Compound & Symmetry & System & Functional & Result \\
\hline
ordered GaAs0.8Sb0.2(010) surface & Cm & thickness t = 8.1 Å & DFT (PBE) & valence band maximum below the vacuum level 4.8 eV \\
alpha-CsHF2(100) surface & - & thickness t = 15.3 Å & DFT (PBEsol) & CBM depth below vacuum 1.1 eV \\
ordered Ge0.875Si0.125 & Pmm2 & neutral Si vacancy (V_Si), Si-rich limit, 32-atom supercell under +3% (100) biaxial strain ({110} of the parent cubic lattice) & DFT (PBEsol) & formation enthalpy 2.7 eV \\
TiSnS4 & P-3m1 & P substituting for S (next to 3 Ti), under -0.8% of biaxial strain in the (0001) plane, 1 in 16 & PBE+D3(BJ) & lattice parameter a 3.503 Å; lattice parameter c 11.15 Å; average distance from the dopant site to its 3 nearest neighbors 2.462 Å; relative change in volume per atom -2.314 % \\